- rhombohedral Ba2BiTaO6, +1% isotropic strain within the (0001) plane: DFT (PBE) strain along the (0001) plane normal -0.906 %